formula & case & method & remark & Bader charge on Ir in the ground state [e] & atoms-in-molecules (AIM) charge on Ir with the core vacancy present and its charge counted [e] \\
\hline
bare Ir(111) & surface Ir atom (bonded to 9 Ir, and to C and Ir of the adsorbate; 0.2 Å above the adsorbate-free surface's top heavy atom) beside intact adsorbed (1,5-cyclooctadiene)(ethylcyclopentadienyl)iridium, coverage 0.63 per nm² & r2SCAN on r2SCAN+rVV10 geometries & partly dissociated, with a bond stretched by over 18% & 0.03 & -0.13 \\